Ca2Ge3O8 [C2/m], interstitial O, under the most favorable growth conditions for the defect / r2SCAN with HSE06 band edges / formation energy at the VBM for charge state +2: 0.33 eV
amorphous TiO2–Bi2O3–Ta2O5–La2O3 (49.6 mol% TiO2, 23.3 mol% Bi2O3, 18 mol% Ta2O5, 9 mol% La2O3) / r2SCAN+U with HSE06's shift (remark: a learned potential made the glass) / calculated Tauc gap: 3.880 eV / RI at 633 nm: 2.334
PtPdCo2Si2 [P4mm] / DFT-r2SCAN / electric field gradient (EFG) V_zz at platinum nuclei: -18.2 ×10²¹ V/m² / η of the EFG at Pt: 0.00
SnNiPt2 [I4/mmm] / DFT-r2SCAN / electric field gradient (EFG) V_zz at platinum nuclei: 12.5 ×10²¹ V/m² / η of the EFG at Pt: 0.00
CuBaP [P63/mmc], mobile electrons / r2SCAN + SOC (remark: The undoped crystal's own electrons and holes change the coefficient by 10 μV/K or more up to 10²⁰ per cm³ at 300 K, up to 10²¹ at 600 K and up to 10²¹ at 900 K, and the second set's often at heavier doping and lower temperature too. Those values, of which some even have their sign reversed, hang on the overlap, and on giving electrons and holes the same relaxation time. r2SCAN can close a real gap. HSE06 gives these bands no gap) / thermopower at 900 K for a doping level of 1e+18 cm⁻³: 2 uV/K
SrAgS2O8 [P-1] / DFT-r2SCAN / single-axis rms displacement u_rms (Ag, 298 K): 0.099 Å / single-axis rms displacement u_rms (Sr, 298 K): 0.113 Å / single-axis rms displacement u_rms (S, 298 K): 0.090 Å / single-axis rms displacement u_rms (O, 298 K): 0.119 Å
Ir6Mn2B [Fm-3m] / r2SCAN + SOC / m_L(Mn) with spins along the c direction: 0.057 μB / orbital magnetic moment of manganese with spins along the a axis: 0.066 μB
Ga4Ir5Ta [P4/mmm] / DFT-r2SCAN / electric field gradient (EFG) V_zz at tantalum nuclei: 4.00 ×10²¹ V/m² / Ta quadrupolar coupling magnitude: 307 MHz / highest NQR transition frequency for Ta: 65.8 MHz
IrCoTlCl6 [C2], Ir-193 Moessbauer spectrometry / r2SCAN+rVV10 / quadrupole splitting ΔE_Q of Ir: 0.29 mm/s / electric field gradient (EFG) V_zz at iridium nuclei: 1.89 ×10²¹ V/m² / η of the EFG at Ir: 0.17
BaSi2O2N2 [Pbcn], vanadium incorporated on the Si sublattice, under the most favorable growth conditions for the defect / r2SCAN with HSE06 band edges / formation energy at the VBM for charge state +1: -0.83 eV
3R-MoSe2 [R3m], Br on Se's site, site 3a at 0 0 0.42 / DFT-HSE06 / (+1/0) CTL above the VBM: 1.10 eV / (+1/0) CTL below the CBM: 0.31 eV
TiSc3 [P63/mmc] / r2SCAN + SOC / m_L(Ti) with spins along the c direction: -0.019 μB / orbital magnetic moment of titanium with spins along the a axis: -0.020 μB
BaTi2F10 [C2/c], Nb on Ti's site, in the growth that favours it most / r2SCAN with HSE06 band edges (remark: further charges may be stable) / formation energy at the VBM for charge state +1: -5.14 eV / formation energy at the VBM for charge state 0: 0.27 eV
Pu2LiN3 [Immm] / DFT-r2SCAN / average volume of lithium atoms by Bader partitioning: 3.8 Å³ / average volume of plutonium atoms by Bader partitioning: 17.1 Å³ / average volume of nitrogen atoms by Bader partitioning: 15.7 Å³
BaPdS2O8 [C2/m], H in an interstitial position / r2SCAN with HSE06 band edges / (0/-1) CTL below the CBM: 0.14 eV
α-PbO2-type SnO2 [Pbcn], Nb on Sn's site, in the growth that favours it most / r2SCAN with HSE06 band edges (remark: further charges may be stable) / formation energy at the VBM for charge state +1: -3.17 eV / formation energy at the VBM for charge state 0: -0.06 eV
Cd4MgTe5 [I-4m2] / r2SCAN+rVV10 / single-axis rms displacement u_rms (Mg, 0 K): 0.064 Å / single-axis rms displacement u_rms (Cd, 0 K): 0.049 Å / single-axis rms displacement u_rms (Te, 0 K): 0.044 Å
Sr2IrGa3 [P63/mmc] / DFT-r2SCAN / electric field gradient (EFG) V_zz at iridium nuclei: -8.58 ×10²¹ V/m² / η of the EFG at Ir: 0.00
MnNiPtAl [I-4m2] / r2SCAN + SOC / orbital magnetic moment of aluminum with spins along the a axis: -0.004 μB
a-Ti0.8Hf0.2O2 on top of ML MoS2 / r2SCAN with hybrid band edges (remark: a learned potential made the glass; this method failed its lab check) / conduction band offset (Ti0.8Hf0.2O2 relative to MoS2): 0.582 eV
Zr2HfSe6 [P-3m1], mobile electrons / HSE06 + SOC / peak thermoelectric power factor per relaxation time at 300 K for a thermopower magnitude of 100 μV/K or more: 17 ×10¹⁰ W/(m K² s)
chalcopyrite copper aluminum disulfide [I-42d] / DFT-r2SCAN / ordinary index of refraction n_o (E ⊥ c): 2.461 / refractive index for polarisation parallel to the c-axis: 2.439 [observed: refractive index = 2.4 (chalcopyrite)]
Ga5Mn2 [P4/mbm] / r2SCAN + SOC / anisotropy constant K: -0.81 MJ/m³ / magnetocrystalline anisotropy energy: -0.26 meV per magnetic atom
Pt5NiMn4 [Pmmm] / r2SCAN + SOC / anisotropy constant K: 4.49 MJ/m³ / magnetocrystalline anisotropy energy: 0.80 meV per magnetic atom